With scalar-relativistic r2SCAN, we obtain for the Be + Cu system (two neutral atoms in free space) (lowest electronic state found, relative to the separate atoms) (remark: not checked against measurements) a V(r = 0.35 Å) of 655.0 eV, a V(r = 0.4 Å) of 468.1 eV, a V(r = 0.45 Å) of 344.2 eV, a V(r = 0.5 Å) of 256.6 eV, a V(r = 0.6 Å) of 144.2 eV and a V(r = 0.7 Å) of 81.84 eV.

Calculations on an O atom (neighbours Ga at 1.84 Å (which has 4 O), In at 2.07 Å (5 O), In at 2.17 Å (5 O)) in non-crystalline InGaZnO$_4$ formed by cooling at 270 kelvin per picosecond (defect-free, quenched sample 1, 1 eV broadening, energy scale calibrated to ZnO's measured peak) with r2SCAN with half a core hole (remark: not checked against measurements; a learned potential made the glass) yield a peak absorption cross section at the oxygen K edge (1st peak out of 5) of 1.09 Mb, an O K-edge XAS peak cross-section (peak 2 of 5) of 0.98 Mb, an O K-edge absorption cross section at the 3rd of 5 peaks of 0.91 Mb, an O K-edge NEXAFS peak height (absolute cross section, 4th of 5 peaks) of 0.64 Mb and an O K-edge NEXAFS peak height (absolute cross section, 5th of 5 peaks) of 0.56 Mb.

With LC-ωPBE-D3(BJ)/SMD//B3LYP-D4 with no outer waters, we obtain for the aqueous conversion of [Ru(C6H6O7)(H2O)4]⁺ (octahedral, doublet, ligand bound by 1 alcohol O and 1 carboxyl O, protonated at carboxyl O ×2) to [Ru(C6H6O7)(H2O)3]⁺ (octahedral, doublet, ligand bound by 1 alcohol OH and 2 carboxyl O, protonated at carboxyl O and coordinated alcohol O) (balanced by liquid water; ligand, in any protonation state: citrate) (remark: not checked against measurements) a standard free energy change ΔG° at 25 °C of -12.5 kJ/mol.

With ωB97X-D3(BJ), we obtain for gaseous GaH(OH2)⁻ (doublet, in loosely held pieces, anion of: aquahydridogallium) a ZPE correction of 0.742 eV, a lowest harmonic vibrational wavenumber of 80 cm^-1 and a highest harmonic frequency of 3812 cm^-1.

With r2SCAN-D4//ωB97X-D3(BJ), we obtain for the product complex for the gas-phase silylation reaction Al(CH$_3$)$_2$Cl + SiHCl$_3$ → Al(SiCl$_3$)(CH$_3$)$_2$ + HCl (singlet) (remark: not checked against measurements) a H$_{rel}$ (298 K, separated reactants as zero) of 110.5 kJ/mol.

Calculations on an unsupported (100) nanosheet of 8 cation layers taken from cubic rock-salt MgO (Fm-3m) (in-plane lattice relaxed, with areas as cut, bare) with one-shot HSE06 on r2SCAN+rVV10 orbitals and geometries (remark: not checked against measurements; the k-mesh can miss a band edge) yield a VBM depth below the mean vacuum level of the two faces of 6.26 eV, an EA (average of both surfaces) of 1.11 eV and a calculated band gap E$_g$ (counting any surface states) of 5.15 eV.

With RPBE, we obtain for MeSH adsorbed on bare W(110) (coverage 0.88 per nm², reacted: split into CH3S (on W) and H (on W), 1 S-H bond opened) (remark: the same calculation in r2SCAN+rVV10 missed its lab check; other products may be lower) a reactive adsorption energy relative to the gas-phase molecule (negative = exothermic) of -2.50 eV.

Calculations on Pt(CH$_3$)$_2$ adspecies on the Si-terminated (011) surface of PtSi (cell axes b < a < c) with RPBE//rev-vdW-DF2 (remark: the same calculation in rev-vdW-DF2 missed its lab check; a pose with a barely broken bond is lower; some starts fell apart, so it may be short-lived) yield a formation energy E$_f$ with respect to solid platinum and gaseous CH$_4$ and H$_2$ of 1.01 eV.